Calculated properties

With r2SCAN, we obtain for the (100) surface of Zr4RhGa [I422] (16.6 Å film) a surface energy per unit area of 1.9 J/m². With LDA, we obtain for CdHg3ZnSe5 (010) [Imm2] (8.5 Å film) (remark: doubtful: it includes the strain energy of another functional's geometry) a surface energy per unit area of 0.3 J/m².